* melt-quenched amorphous InGaZnO4 (quench rate 3 K/ps), Zn atom (bonded to 4 O; 2.40 Å from the defect) at an O vacancy holding two H (charge +2; as one H on metal and a hydroxyl; the missing O was bonded to 3 Ga; nearest metals Ga at 1.6 Å, Ga at 2.1 Å, Ga at 2.7 Å, Ga at 2.9 Å and In at 3.4 Å): DFT-r2SCAN (remark: not checked against measurements; a learned potential made the glass; includes a lasting rearrangement of the glass; without the cell's charged background, about 0.2 eV higher per unit of positive charge; with the core hole its sign may differ) initial-state chemical shift of the Zn 1s binding energy from its mean in the defect-free film -0.22 eV, initial-state Zn 1s core-level shift (CLS) from the same atom's binding energy in the pristine structure 0.36 eV
* hexagonal silicon carbide [P63mc, #186], Si-site Ti impurity at the basal 90° Shockley partial dislocation with C core, 4H polytype, Burgers vector 1/3⟨1-100⟩, line along ⟨11-20⟩, glide plane (0001), core structure: glide set, with the single-period reconstruction, one defect per 12.3 Å of line: DFT-r2SCAN (remark: not checked against measurements) 0/-1 charge-state transition energy at the dislocation core, referenced to the bulk valence band edge 1.75 eV
* α-quartz silica [P3221, #154], vacancy-sulfur pair (Va_O–S_O), spin magnetic moments of 0 and 1 μB in charge states 0 and -1, respectively: HISS (remark: the same atoms are lower as another defect; such values missed their lab check) vertical optical transition energy for electron ionization at q = -1 2.36 eV, E_em for hole capture at q = -1 (vertical, if radiative) 6.62 eV
* atomic nitrogen adsorbed on the clean (0001) facet of Co, coverage of 1.19 nm⁻²: r2SCAN+rVV10 (remark: this method missed its lab check) E_ads (negative for stable adsorption) -4.99 eV, E_ad referenced to 0.5 N2 -0.20 eV
* amorphous indium gallium zinc oxide with an atomic ratio of In:Ga:Zn = 4:1:1, O atom (bonded to 4 In; 2.75 Å from the defect) at an O vacancy holding one H (charge +1; as H on metal; the missing O was bonded to 3 In and 1 Zn; nearest metals Zn at 1.9 Å, In at 2.1 Å, In at 2.2 Å, In at 2.4 Å and In at 3.6 Å): DFT-r2SCAN (remark: not checked against measurements; a learned potential made the glass; without the cell's charged background, about 0.2 eV higher per unit of positive charge; with the core hole its sign may differ) initial-state chemical shift of the O 1s binding energy from its mean in the defect-free film -0.28 eV, initial-state O 1s core-level shift (CLS) from the same atom's binding energy in the pristine structure 0.04 eV
* hydrogen interstitial in the subsurface region of Ir(111), least tightly bound of 9 adsorbed H per cell (15.5 per nm²), incorporated at its most favorable site 2.15 to 4.3 Å into the slab, with the others kept on the surface: r2SCAN+rVV10 on rescaled rev-vdW-DF2 geometries (remark: the same calculation in rev-vdW-DF2 missed its lab check on pure metals) energy with respect to surface-adsorbed H 1.39 eV
* isolated neutral Ne–As diatomic system, head-on approach along the lowest potential curve found, at the stated c.m. energy: scalar-relativistic LDA (remark: not checked against measurements) classical turning point at 1000 eV 0.4341 Å, classical turning point at 3000 eV 0.285 Å
* (100)-oriented 180° domain boundary in polar orthorhombic Hf0.5Zr0.5O2, space group Pca2_1, with the tetragonal pattern kept and the polar layers in register, cations ordered in planes that alternate along c, at -2% biaxial strain across the polar axis: HSE06 on r2SCAN+rVV10 geometries (remark: not checked against measurements) calculated energy band gap (of a single domain, on the supercell's k-mesh) 5.6 eV, calculated energy band gap (with the walls, on the supercell's k-mesh) 5.3 eV, valence-band edge shift with respect to the single domain 0.18 eV, ΔE_c relative to a single domain -0.15 eV
* wurtzite aluminum nitride, substitutional scandium impurity at the aluminum site, neutral defect, directionally averaged: r2SCAN + T-matrix and Boltzmann transport (remark: this method missed its lab check) critical defect concentration for a 10% drop in κ_L at 300 K 8.9e+18 per cm³, critical defect concentration for a 50% drop in κ_L at 300 K 1.6e+20 per cm³
* amorphous Al2O3 with 7.2 OH per nm², reaction W(CO)6 → W(CO)5* + CO at a full inhibitor layer of aniline (bound by aniline + OH* → C6H6N* + H2O; 4.5 per nm²), 1.11 nm² cell: HSE06-D3(BJ)//r2SCAN+rVV10 (remark: not checked against measurements; from a constrained structure, not a true saddle; one patch of a glass that a learned potential made; the slab has a lower form) E_TS − E(separated reactants) 7.21 eV, barrier height measured from the adsorbed state 7.64 eV, transition-state destabilization by the inhibitor (positive if raised), inhibited minus uninhibited surface at their respective best sites 6.74 eV
* polar Pca2₁ phase of ZrO2 with 6.25 cat.% Y and compensating vacancies on 1.56% of O sites, (001) film with ε_xx = ε_yy = 0% in the film plane, one quasirandom Zr30Y2O63 supercell, monodomain, index 1 for the long axis, index 3 for the polarization direction relative to fluorite: DFT (LDA) (remark: not checked against measurements) d33,f along the film normal -4.40 pm/V
* H–Si(100)(2×1) with one Si–H bond per dimer atom, C atom (in C6H10; bonded to 3 H and C; one of 2 alike) of reacted 3-hexyne (inserted into a surface Si-Si bond), surface coverage 0.85 nm⁻²: HSE06 ΔSCF on r2SCAN+rVV10 geometries (remark: other products may be lower) carbon 1s ionisation energy referred to the adsorbate-free surface's vacuum level after calibration against a single measured line 289.53 eV
* atomic Cl adsorbed on Si-terminated C54-TiSi2(111) precovered with 4.4 CH3CH(CH3)O per nm², surface cell area 1.36 nm²: rev-vdW-DF2 (remark: the surface itself rearranges; the layer has a lower arrangement that the search missed; the search may have missed a lower arrangement of the layer) shortest Cl-Si distance (adsorbate Cl, surface Si) 2.21 Å
* anatase TiO2 co-doped with 1 In and 1 Ta on Ti sites per 8 formula units, lowest-energy configuration found, relaxed to zero stress, space group P-42m, parent anatase axes with a ≤ b, single domain at 0 K and constant strain: DFT (LDA) (remark: the same calculation in r2SCAN+rVV10 missed its lab check; functionals disagree over twofold along one direction; functionals disagree on whether it's polar; its symmetry isn't settled) ⟨ε_s⟩ 64.1, a-axis static dielectric constant 86.1, zero-frequency dielectric constant for E ∥ b 86.1, static relative permittivity along the c axis 20.2
* the aqueous cleavage of the Si-N bond of Si(OH)3-NHSiF3 (a cluster model of silicon nitride) by HF with H3O⁺, 3 further explicit waters, etchant at 1 mol/L, its parts already together, associative path: PBE0-D3(BJ)/SMD//B3LYP-D4 (remark: this method missed its lab check; in ωB97M-V/SMD it lies below a neighboring minimum, so is no barrier from that side) ΔG(separated reactants → TS2) at 25 °C (H transfer) 31.5 kJ mol⁻¹
* amorphous In-Ga-Zn oxide (In:Ga:Zn = 4:2:3), O atom (bonded to 1 In and 3 Zn; 2.78 Å from the defect) at an O vacancy holding two H (charge 0; as two H on metals; the missing O was bonded to 3 In and 1 Zn; nearest metals Zn at 2.1 Å, In at 2.2 Å, In at 2.3 Å, In at 2.5 Å and Zn at 3.1 Å): HSE06 on r2SCAN geometries (remark: such values missed their lab check; a learned potential made the glass) ¹⁷O C_Q 3.35 MHz
* one Si atom on free-standing monolayer h-BN with a single N vacancy, the relaxed defect's two sides differ, and one is called the upper, where it lands from below: rev-vdW-DF2 on r2SCAN+rVV10 geometries total magnetic moment μ_tot (spin contribution) 1 μ_B
* gas-phase dissociative ionization e⁻ + NtBu → (CH3)2CN⁺ (rearranged) + CH3 + 2 e⁻, parent molecule: tert-butylnitrene: r2SCAN-D4//ωB97X-D3(BJ) (remark: not checked against measurements) thermochemical threshold at 0 K 6.99 eV
* aqueous cleavage of the Si-Ge bond of Si(OSiH3)3-GeH3 (a cluster model of SiGe under its native oxide) by F⁻, plus 3 explicit H2O, etchant conc. 1 M, proceeding associatively: ωB97M-V/C-PCM//B3LYP-D4 (remark: this method missed its lab check) ΔG_RC relative to isolated reactants (T = 25 °C) 50.9 kJ mol⁻¹, relative free energy ΔG of the adduct IM1 at 25 °C (separated reactants taken as zero) 21.0 kJ mol⁻¹, G(TS2) − G(separated reactants) for the Si–Ge bond-breaking step at 25 °C 38.2 kJ mol⁻¹, free energy of intermediate 2, with the bond cleaved and a new group on the centre, relative to the isolated reactants at 25 °C 15.1 kJ mol⁻¹, Gibbs energy of the third activated complex (Si-O bond forming) minus the summed Gibbs energies of the individual reactants at 25 °C 29.0 kJ mol⁻¹, ΔG(INT3) vs. separated reactants (bond broken, new group on the center, 25 °C) 28.2 kJ mol⁻¹
* bare W(110), reaction MoO2(acac)2 → MoO(acac)2* + O* (MoO2(acac)2 = bis(acetylacetonato)dioxomolybdenum), 1.48 nm² cell: r2SCAN+rVV10 (remark: not checked against measurements; a structure isn't fully relaxed; other bonds change too) energy change from isolated reactants to adsorbed products, surface annealed -7.15 eV
* (110)-oriented ZnF2 surface, ligand transfer F* + BCl3 → Cl* + BFCl2, which hands Cl to a top Zn atom (originally bonded to 5 F), 1.65 nm² surface cell: RPBE//r2SCAN+rVV10 (remark: r2SCAN+rVV10 missed its lab check on barriers; no saddle was found) barrier height measured from the adsorbed state -0.62 eV, overall barrier including desorption (largest rise from any state to a later one) 0.00 eV
* Nb [Im-3m], jump of one solute Cr atom into a neighboring Nb vacancy, 2.86 Å jump with fractional vector 0.5, 0.5, 0.5: DFT-r2SCAN (remark: not checked against measurements) migration barrier 0.89 eV
* carbon-bridged OSG (SiCOH) with bridging CH2:O = 1:3 (model Si32C16O48H32), one CH4 molecule, transition state at the bottleneck of one cell, ring of 10 Si, 3 C and 7 O atoms, centered 1.65 Å from the nearest atom of the unperturbed glass, shortest contact H–H 1.86 Å: r2SCAN+rVV10 (remark: the glass is a bond-switching model) rigid-host harmonic ω_max of the guest 3410 cm-1, rigid-host harmonic frequency ω of guest mode 2 (in descending order of frequency) 3160 cm-1, 3rd highest harmonic vibrational wavenumber of the guest in the rigid glass 3130 cm-1, 4th highest harmonic frequency from the guest-only partial Hessian 3030 cm-1, 5th highest harmonic frequency from the guest-only partial Hessian 1590 cm-1, 6th highest harmonic frequency from the guest-only partial Hessian 1550 cm-1
* cubic AlIr [Pm-3m, #221], zirconium on an iridium site at an antiphase domain boundary lying on (110), fault vector 1/2[1-11], slid laterally off the ideal configuration: DFT-r2SCAN local magnetic moment on Zr in the bulk-like region away from the fault 0.81 μ_B
* bare Ru(0001), C atom (bonded to 3 H and O; one of 4 alike) of intact adsorbed Hf(OMe)4, coverage 0.99 per nm²: PBEsol ΔSCF on r2SCAN+rVV10 geometries (remark: not checked against measurements; the hole is probably overscreened in this small cell; a charge-transfer final state, so the main line may lie higher) core-level C 1s binding-energy shift (relative to C bonded to 3 H and O in gaseous Hf(OMe)4, after adding the adsorbate-free surface's work function) -0.21 eV
* Lu-doped wurtzite AlN with Lu on 16.7% of cation sites, (0001) epitaxial film, +1% biaxial strain, alloy modeled by one Al40Lu8N48 SQS, polarization reversal of 48 formula units along the lowest path found without constraints: DFT-PBEsol (remark: not checked against measurements) energy barrier for polarization reversal 69.7 meV per formula unit
* reaction NH2* + NH* → NH3* + N* on N-terminated ε-TaN(10-11): r2SCAN+rVV10//rev-vdW-DF2 (remark: the same calculation in rev-vdW-DF2 missed its lab check) barrier height from the separately adsorbed reactants 1.53 eV
* cubic molybdenum [Im-3m, #229], substitutional rhodium dopant: r2SCAN + defect scattering theory dilute-limit defect resistivity per at.% 5.85 μΩ cm per at.%
* polar Pca2₁ phase of HfO2 with 6.25 cat.% Al and compensating vacancies on 1.56% of O sites, Hf30Al2O63 SQS supercell, one configuration, matched to the polar phase's (111) plane at -1% biaxial strain, own lowest-energy orientation: HSE06 on r2SCAN+rVV10 geometries (remark: not checked against measurements) calculated energy band gap (counting any defect levels) 5.5 eV
* monoclinic ZrO2, space group P21/c, with Ti substituted on 12.5% of the cation sublattice, Zr28Ti4O64 SQS supercell, one configuration, matched to the polar phase's (111) plane at 0% biaxial strain, own lowest-energy orientation: r2SCAN+rVV10 (remark: the monoclinic phase is strongly distorted) cell volume per cation 34.97 Å3, mean of the two in-plane normal stresses (positive in tension) 2.3 GPa
* SiHI3 adsorbed on Ni-terminated δ-Ni2Si(100) (axes b < a < c): RPBE//rev-vdW-DF2 (remark: the same calculation in rev-vdW-DF2 missed its lab check on binding energies; some starts fell apart, so it may be short-lived) free energy of adsorption with harmonic vibrational contributions at 200 °C and 10 Pa 0.22 eV, free energy of adsorption with harmonic vibrational contributions at 300 °C and 10 Pa 0.48 eV, free energy of adsorption with harmonic vibrational contributions at 400 °C and 10 Pa 0.75 eV
* c-boron nitride, hydrogen-carbon pair (H_i–C_N), charge 0, atom: N with 4 B at 1.55 to 1.58 Å, 1.9 Å from the defect: DFT-r2SCAN QTAIM atomic charge of N in the ground state -2.18 e, change in N Bader charge relative to the perfect crystal 0.01 e